First-principles data

When Ba$_{3}$PbCl$_{4}$F$_{4}$ (space group P4mm) is calculated with rev-vdW-DF2, the net spin moment is 0.0 Bohr magnetons per atom.
When Rb$_{2}$Sn$_{2}$O$_{3}$ (space group R-3m) is calculated with r2SCAN+rVV10, the net spin moment is 0.0 Bohr magnetons per atom.